Computed values

monoclinic TaTe2 (C2/m); r2SCAN+rVV10; density ρ 9.04 g/cm^3; formation energy ΔEcp relative to the most competing phases -41 meV/atom; cohesive energy (E_coh) 4.88 eV atom⁻¹; electronic DOS g(EF) 0.34 per eV per atom [observed: density = 9.4 g/cm³]